Calculated properties

1. Co3MnSi4(3-1-21) surface [R3]: r²SCAN γ_surf 2.04 J/m2